First-principles data

the gas-phase ion-pair formation e⁻ + Sn(iPr) → Sn⁻ + iPr⁺ + e⁻ by r2SCAN-D4//ωB97X-D3(BJ) (remark: not checked against measurements) -> thermochemical threshold Eth(0 K) 7.74 eV
dissociative ionization of gaseous PtI2 into PtI + I⁺ + 2 e⁻ by electron impact by r2SCAN-D4//ωB97X-D3(BJ) (remark: not checked against measurements; includes a large, rough spin-orbit shift) -> thermochemical threshold Eth(0 K) 13.52 eV
dissociative attachment (e + Zr(SH) → SH⁻ + Zr, gas phase) by PBE0-D3(BJ)//ωB97X-D3(BJ) (remark: not checked against measurements; a ground state's spin is unsure; an atom's spin-orbit lowering may be too small; the neutral has a lower form) -> thermochemical threshold Eth(0 K) 1.67 eV
gas-phase dissociative ionization e⁻ + AlMe(NMe3) → Al(NMe3) + CH3⁺ + 2 e⁻ by ωB97M-V//ωB97X-D3(BJ) (remark: not checked against measurements) -> thermochemical threshold Eth(0 K) 12.81 eV